DFT results

Within r2SCAN on HSE06 geometries, Co on the Hf site in m-HfO2 (charge +2, spin 3/2, about C1 symmetry, nucleus: Co with 6 O at 1.84 to 1.97 Å, part of the defect and with the most spin) (remark: not checked against measurements; a lower, rearranged state exists; the ground state is unsure) is found to have a CQ(⁵⁹Co) of -126 MHz.

Interstitial Co in 4H-SiC (4H polytype, charge +1, spin 1, about C3v symmetry, nucleus: Co with 6 C at 2.12 to 2.29 Å and 6 Si at 2.12 to 2.53 Å, part of the defect and with the most spin) was studied in DD-PBE0 on HSE06 geometries (remark: not checked against measurements), where its CQ(⁵⁹Co) equals -6.85 MHz.

Within r2SCAN on HSE06 geometries, Co on the Zn site in zinc oxide ZnO (charge 0, spin 3/2, about C3v symmetry, nucleus: Co with 4 O at 1.97 to 1.99 Å, part of the defect and with the most spin) (remark: not checked against measurements) is found to have a CQ(⁵⁹Co) of -4.41 MHz.

Within HSE06, Co on the In site in bixbyite In2O3 (space group Ia-3, cubic) (charge +1, spin 1/2, on the In site with 6 O at a mean 2.18 Å, about S6 symmetry, nucleus: Co with 6 O at 1.94 Å, part of the defect and with the most spin) (remark: not checked against measurements) is found to have a CQ(⁵⁹Co) of 125 MHz and an EFG asymmetry parameter η of 0.00.